wurtzite AlN (P63mc), Be on Al's site next to Mg on Al's site, charge 0, spin 1, about C1 symmetry, nucleus: Mg with 4 N at 1.99 to 2.21 Å, part of the defect, 3.8 Å from the atom with the most spin / r2SCAN on HSE06 geometries (remark: the isotropic part lacks core polarization) / isotropic part of the ²⁵Mg hyperfine tensor 2.41 MHz / b(²⁵Mg) = (A∥ − a)/2 -1.08 MHz
magnesium monoxide (Fm3̄m, no. 225), V_O–N_O, charge 0, spin 1/2, about C2v symmetry, nucleus: Mg with 5 O at 2.02 to 2.09 Å, with the most spin, mean of 2 alike / r2SCAN on HSE06 geometries (remark: the isotropic part lacks core polarization) / isotropic part of the ²⁵Mg hyperfine tensor -13.2 MHz / b(²⁵Mg) = (A∥ − a)/2 -1.66 MHz
4H-SiC (P63mc), Mg on Si's site next to P on Si's site, 4H polytype, charge +1, spin 1, on the quasi-cubic site of Si and the quasi-cubic site of Si, about C1 symmetry, nucleus: Mg with 4 C at 2.08 to 2.15 Å, part of the defect, 2.15 Å from the atom with the most spin / PBEsol on HSE06 geometries (remark: the isotropic part lacks core polarization) / isotropic part of the ²⁵Mg hyperfine tensor 2.34 MHz / b(²⁵Mg) = (A∥ − a)/2 1.26 MHz